Simulation summary

Ge5Si2 (space group No. 44), neutral missing Ge atom (v(Ge)) (site 6 of 6), Ge-rich case, periodic cell with 28 atoms / BLYP (remark: doubtful: it includes the strain energy of another functional's geometry) / ΔEf: 1.55 eV
Cd3Se2Te (space group No. 119), neutral O in an interstitial position (O(i)), 30-atom cell, chemical potentials of the pure elements / GGA-PBEsol / ΔEf: 0.00 eV
Bi4Sc5Te (space group No. 87), neutral missing Sc atom (v(Sc)) (next to 5 Bi and 1 Te), 30-atom cell, chemical potentials of the pure elements / HSE (remark: doubtful: it includes the strain energy of another functional's geometry) / ΔEf: 1.79 eV
Zn2RhIr2Y3Mg (space group No. 38), neutral missing Mg atom (v(Mg)), 36-atom cell, chemical potentials of the pure elements / GGA-PBEsol / ΔEf: 1.72 eV
Ti2NbSn (space group P4/mmm), neutral Ti-on-Sn antisite, 32-atom cell, from the pure elements / HSE (remark: doubtful: it includes the strain energy of another functional's geometry) / ΔEf: 1.91 eV
Zr3MoRu2Si3 (space group Cm), neutral Si-on-Ru antisite, 27-atom cell, from the pure elements / r²SCAN / ΔEf: 1.68 eV
AuTa3 (space group No. 123), neutral Ta-on-Au antisite defect (Ta(Au)), Ta-rich case, periodic cell with 32 atoms / OFR2 (remark: doubtful: it includes the strain energy of another functional's geometry) / ΔEf: -0.11 eV
IrHfGe (space group No. 62), neutral missing Hf atom (v(Hf)), 24-atom cell, chemical potentials of the pure elements / HSE (remark: doubtful: it includes the strain energy of another functional's geometry) / ΔEf: 3.01 eV
PbPd2Sc2 (space group No. 127), neutral N in an interstitial position (N(i)), 30-atom cell, chemical potentials of the pure elements / GGA-PBEsol (remark: doubtful) / ΔEf: -0.75 eV
Ca3Mg4 (space group P63/m), neutral Ca interstitial, 28-atom cell, Mg-rich / MS0 (remark: doubtful: it includes the strain energy of another functional's geometry) / ΔEf: 1.04 eV
Mo3WSe8 (space group No. 44), neutral W-on-Mo antisite defect (W(Mo)) (site 2 of 2), 24-atom cell, chemical potentials of the pure elements / optB88-vdW (remark: doubtful: it includes the strain energy of another functional's geometry) / ΔEf: 0.38 eV
ZnAg2La (space group No. 166), neutral Ag-on-Zn antisite defect (Ag(Zn)), 32-atom cell, chemical potentials of the pure elements / r²SCAN+D3(BJ) / ΔEf: 0.14 eV
In3Au5 (space group No. 63), neutral H in an interstitial position (H(i)), Au-rich case, periodic cell with 32 atoms / r²SCAN-L (remark: doubtful: it includes the strain energy of another functional's geometry) / ΔEf: 0.62 eV
HfTi4Te10 (space group P-3m1), neutral Te vacancy (site 5 of 5), 45-atom cell, from the pure elements / HSE06+D3(BJ) (remark: doubtful: it includes the strain energy of another functional's geometry) / ΔEf: 3.02 eV
InFe4Ti (space group No. 216), neutral missing Ti atom (v(Ti)), 24-atom cell, chemical potentials of the pure elements / GGA-PBEsol (remark: doubtful) / ΔEf: 3.80 eV
CdMgSSe (space group No. 8), neutral O in an interstitial position (O(i)), 36-atom cell, chemical potentials of the pure elements / r²SCAN / ΔEf: -0.72 eV
Co3Ir3MoW (space group No. 187), neutral missing Ir atom (v(Ir)), 24-atom cell, chemical potentials of the pure elements / r²SCAN (remark: doubtful) / ΔEf: 3.34 eV
Li2ClBr (space group No. 115), neutral Br-on-Cl antisite defect (Br(Cl)), 32-atom cell, chemical potentials of the pure elements / WC (remark: doubtful: it includes the strain energy of another functional's geometry) / ΔEf: 0.42 eV
AgAu5Ba8 (space group No. 82), neutral missing Ba atom (v(Ba)) (next to 3 Au), 28-atom cell, chemical potentials of the pure elements / r²SCAN / ΔEf: 1.15 eV
InCu4Sr2Ge3 (space group No. 115), neutral missing Ge atom (v(Ge)) (4-fold site), 30-atom cell, chemical potentials of the pure elements / AM05 (remark: doubtful: it includes the strain energy of another functional's geometry) / ΔEf: 1.49 eV
MnFrBr3 (space group No. 194), neutral Mn interstitial (Mn(i)), 30-atom cell, chemical potentials of the pure elements / r²SCAN (remark: not the ground state) / ΔEf: 3.39 eV
SnCa2S4 (space group No. 40), neutral Sn-on-Ca antisite defect (Sn(Ca)) (5-fold site), 28-atom cell, chemical potentials of the pure elements / GGA-PBEsol / ΔEf: 3.55 eV
Cr3Cu2AsS8 (space group No. 166), neutral missing S atom (v(S)) (next to 3 Cr and 1 Cu), 28-atom cell, chemical potentials of the pure elements / r²SCAN / ΔEf: 2.35 eV
Co8WNbTa2 (space group No. 156), neutral missing Co atom (v(Co)) (site 4 of 4), 36-atom cell, chemical potentials of the pure elements / r²SCAN / ΔEf: 1.96 eV